Simulation summary

compound  system  functional  remark  result
the second transition state in the aqueous cleavage of the Y-O bond of YCl2(H2O)-OY(OH)2(H2O) (a cluster model of Y2O3) by F⁻  3 further explicit waters, etchant at 1 mol/L, a path on which the metal first binds the new group; at this point: Y-O breaks and H transfer  B3LYP-D4/C-PCM  -  Y(central)–O(leaving) bond length 2.697 Å; unsigned wavenumber of the imaginary mode 664 cm-1
reaction Si2H6* → 2 SiH3* on Co/Si-terminated CoSi(100) precovered with 1.9 (EtCp) per nm²  slab area 1.56 × 10⁻¹⁴ cm² per cell  harmonic transition-state theory on RPBE//rev-vdW-DF2  the barrier may be too high, as the path starts above the reactants' lowest state; a lower path, on which other bonds change too, may exist  log10 of the backward rate constant in site⁻¹ s⁻¹ at 300 °C and unit coverages 3.1; log10 of the unblocked reaction probability per gas-surface encounter at 300 °C (no blocking by the layer) -3.7